Simulation summary

BaScB2O6 (space group R-3) by DFT-PBEsol -> volume 12.9 Å³ per atom